crystal	space group	system	experiment	functional	lattice constant a [Å]	lattice constant c [Å]	density [g/cm³]	mean distance to the nearest neighbour [Å]	shortest distance from Si to its first shell of neighbours [Å]	longest distance from Si to its first shell of neighbours [Å]
4H-SiC	P63mc	+1.6% uniaxial strain along [1-100]	unstrained SiC (4H, P63mc): a = 3.073, c = 10.053 Å (300 K, X-ray diffraction), density = 3.2 g/cm³	DFT (PBEsol)	3.113	10.06	3.186	1.890	1.889	1.903